Formula; Case; Theory; Remark; Result
C on Ga's site with added H near the interface of Al2O3 on GaN(0001); 5.9 Å from the Al₂O₃/Ga-face GaN(0001) interface (interface 1), on the GaN side; HSE06 hybrid DFT; "one site in one model; the passivant doesn't stay bonded at the defect"; total spin magnetization in charge state +2 0.00 μ_B
reorganized amorphous Si₃N₄ network with fluorine and NH present; one impact of a neutral 35 eV Ar atom, impact along the surface normal, aimed at 0.1 Å from the centre of the broadest gap between the top-lying atoms, b = 0.24 Å relative to H 1.7 Å below the top and b = 0.37 Å relative to N 2.5 Å below the top, slab at 0 K, depths from the host's highest atom, sign negative above it; r2SCAN molecular dynamics; "one trajectory, not a mean; a learned potential made the glass"; "potential energy gain after 1 fs -0.05 eV; potential energy gain after 6 fs 0.03 eV; potential energy gain after 11 fs 1.11 eV; potential energy gain after 16 fs 5.51 eV; potential energy gain after 21.5 fs 11.12 eV; potential energy gain after 22.5 fs 11.42 eV"
bare Ru(0001) surface; band of the symmetric C-H stretch of CH3 bonded to O (one mode per cell) at the reacting site before the step OMe* → H2C=O* + H* (earlier: OMe is adsorbed alone), 1.0 nm² per periodic cell; DFT (PBEsol); -; mean bond distance of the stretching bonds 1.103 Å
freestanding (1̄11)-oriented monoclinic ZrO₂ (P21/c) thin film with a thickness of 6 cation layers; unpassivated slab, 2×1 in-plane supercell, 2 Y in place of Zr and 1 missing O per 89 Å², dopants in the second cation plane; LDA on r2SCAN+rVV10 geometries; "the same calculation in r2SCAN+rVV10 missed its lab check; includes a move of the O vacancy to the surface"; yttrium segregation energy with respect to the slab center (negative values favor segregation) -0.340 eV per Y